otherwise clean GaP(001)-2×4 with mixed dimers, reaction CH3* → CH3(g) (desorption of a radical) at a surface Ga atom, a neighbouring P bears nothing, 2.36 nm² cell / rev-vdW-DF2//r²SCAN+rVV10 (remark: not checked against measurements) / E_des: 1.44 eV
otherwise clean GaAs(001)-c(4×4)β, reaction C2H5* → C2H5(g) (desorption of a radical) at a surface As atom, a neighbouring As bears nothing, the dimer is the middle one of its block, 1.28 nm² cell / HSE06-D3(BJ)//r²SCAN+rVV10 (remark: not checked against measurements) / E_des: 1.29 eV
In0.5Ga0.5P(001)-2×2 with co-adsorbed H on surrounding sites, reaction CH3* → CH3(g) (desorption of a radical) at a surface P atom, one H on each dimer, a neighbouring P bears H, 1.28 nm² cell / RPBE//r²SCAN+rVV10 (remark: not checked against measurements; one random arrangement of the alloy) / E_des: 2.73 eV
otherwise clean GaAs(111)B-2×2, reaction Cl* → Cl(g) (desorption of a radical) at a surface As adatom, one As neighbor left uncapped, A_cell = 1.66 nm² / RPBE//r²SCAN+rVV10 (remark: not checked against measurements) / E_des: 1.38 eV
otherwise H-covered GaN(0001)-2×2 with N adatoms, reaction C2H5* → C2H5(g) (desorption of a radical) at a surface N adatom, a neighbouring Ga bears H, 1.05 nm² cell / ωB97M-V//r²SCAN+rVV10 (remark: not checked against measurements) / E_des: 4.20 eV
4H-SiC(0001) that is otherwise covered with H, reaction NH2* → NH2(g) (desorption of a radical) at a surface Si atom, next to an H-covered Si atom, in-plane cell area 0.98 nm² / r²SCAN+rVV10 (remark: not checked against measurements) / E_des: 4.59 eV
AlAs (110) surface, otherwise clean, reaction CH3* → CH3(g) (desorption of a radical) at a surface Al atom, one As neighbor left uncapped, A_cell = 1.36 nm² / HSE06-D3(BJ)//r²SCAN+rVV10 (remark: not checked against measurements) / E_des: 1.59 eV
otherwise clean InP(001) with the (2×4) mixed-dimer reconstruction, reaction C2H5* → C2H5(g) (desorption of a radical) at a surface In atom, one P neighbor left uncapped, A_cell = 2.77 nm² / RPBE//r²SCAN+rVV10 (remark: not checked against measurements) / E_des: 0.80 eV
otherwise clean GaSb(110), reaction CH3* → CH3(g) (desorption of a radical) at a surface Ga atom, a neighbouring Sb bears nothing, 1.58 nm² cell / HSE06-D3(BJ)//r²SCAN+rVV10 (remark: not checked against measurements; its electronic state is in doubt) / E_des: 1.45 eV
otherwise H-terminated diamond (111) surface, reaction CH3* → CH3(g) (desorption of a radical) at a surface C atom, next to an H-covered C atom, in-plane cell area 0.88 nm² / RPBE//r²SCAN+rVV10 (remark: not checked against measurements) / E_des: 2.88 eV